DFT results

formula  symmetry  case  theory  remark  result
Tl4SbBi3  P-43m, #215  with the lattice vectors of In4SbBi3  r2SCAN  -  density of states within about 0.2 eV of the Fermi energy 0.132 states/eV per atom
Hg2SeTe  P3m1, #156  uniaxially strained by +2.25% along [1-100]  PBEsol  without LO-TO splitting  maximum zone-center phonon frequency (no LO-TO splitting) 165 cm⁻¹
Sn3SSe2  C2/m, #12  -  r2SCAN  -  mean distance between the tin site and the 6 closest atoms 2.976 Å
Y2SiSe  P4/mmm, #123  -  r2SCAN  -  calculated density 4.828 g/cm3; mean distance to the closest neighbouring atom 2.896 Å; length of lattice vector a 4.113 Å; lattice parameter c 5.792 Å; mean distance between the yttrium site and the 6 closest atoms 2.904 Å
Hg2AsI2  P-1, #2  -  vdW-DF3-opt1  -  atomic volume 33 Å³/atom
SiGeS4  P21  -  LDA  -  atomic volume 22 Å³/atom
InLa2Zn3Al4  P-4m2  -  HSE06  -  atomic volume 21 Å³/atom
TiZrSeTe3  P3m1, #156  -  HSE06  doubtful: it includes the strain energy of another functional's geometry  enthalpy of formation -1.0 eV/atom
CdMg4O5  I-4m2, #119  [001], [100] shear strain component = +4.5%  TASK  -  calculated band gap Eg 3.3 eV
KScGeBr3Cl3  P1, #1  -  PET-MAD-S 1.6 (machine-learned potential)  -  atomic volume 32 Å³/atom
In2B3P5  Imm2  -  HSE06  -  density of states within about 0.2 eV of the Fermi energy 0.048 states/eV per atom
Ge4C  R3m, #160  (0001) plane strained biaxially by +1%  PBEsol  -  density of states within about 0.2 eV of the Fermi energy 0.133 states/eV per atom; strain-induced change in total energy 2.028 meV per atom; average in-plane stress (σxx + σyy)/2 (tensile > 0) 1.742 GPa
CoAlSi  P21/m, #11  -  MACE-MPA-0 (machine-learned potential)  without LO-TO splitting  maximum zone-center phonon frequency (no LO-TO splitting) 408 cm⁻¹
InSiP  R3m  -  LDA  -  effective mass of electrons 0.18 m0
V2Zn5Fe  C222, #21  -  PBEsol  doubtful: it relaxed to a cell whose proportions differ from the given one's by over 8%  bulk modulus B 129 GPa
CaMgSe2  C2/m, #12  -  PBEsol  doubtful: the cell and its end members may not have kept one structure  mixing energy relative to MgSe and CaSe in the P63mc structure 28.30 meV per atom
In2Al2PSb3  R3m, #160  (0001) plane strained biaxially by -1%  r2SCAN  -  length of lattice vector a 4.332 Å; lattice parameter c 43.38 Å; calculated density 4.805 g/cm3; mean distance to the closest neighbouring atom 2.612 Å; shortest Al nearest-neighbour distance 2.379 Å; longest Al–X distance (X = first-shell neighbor) 2.663 Å
MnGaGe  P4/nmm, #129  uniaxially strained by -2.4% along [100]  PBEsol+DMFT  -  calculated band gap Eg 0.0 eV
germanium nitride  P31c, #159  uniaxially strained by -2.4% along [11-20]  MACE-MPA-0+D3(BJ) (machine-learned potential)  -  strain-induced change in total energy 4.580 meV per atom; longitudinal stress in uniaxial tension (+) or compression (−) -4.824 GPa
tricopper silicide  Pm-3m, #221  -  PBEsol  without LO-TO splitting  maximum zone-center phonon frequency (no LO-TO splitting) 281 cm⁻¹
Sb3Se2  I4/mmm, #139  -  r2SCAN+rVV10  -  enthalpy of formation 0.2 eV/atom
YGaO3  R-3c, #167  -  WC  -  enthalpy of formation -2.7 eV/atom
CdHg4STe4  Imm2, #44  with the lattice vectors of MgHg4STe4  HSE06  -  calculated Eg^dir 0.157 eV
Pd2PtTeS4Se  P1  -  r2SCAN+D3(BJ)  -  calculated density 7.184 g/cm3; mean distance to the closest neighbouring atom 2.436 Å; length of lattice vector a 6.120 Å; unit-cell parameter b 6.130 Å; lattice parameter c 6.135 Å; mean nearest-neighbour (NN) distance of platinum for a coordination number of 6 2.462 Å